Simulation summary

| Compound | Space group | measured | Functional | Result |
|---|---|---|---|---|
| D024 Pd$_3$Ti | - | a = 5.49, c = 8.98 Å (DO24) | r²SCANh | a 5.493 angstrom; c 8.962 angstrom |
| rock-salt MnO | Fm$\bar{3}$m | a = 4.43 Å (NaCl type, 298 K, neutron diffraction) | MS2 | a 4.408 angstrom |